DFT (PBE) run on BaTiO3 [P4mm], using the PbTiO3 cell parameters (remark: doubtful) finished: birefringence (ne − no) = -0.217 [experimental value: unstrained BaTiO3 (tetragonal, P4mm): size of the birefringence 0.055 (single crystal, at 589 nm, 298 K, optically negative, nc < na)]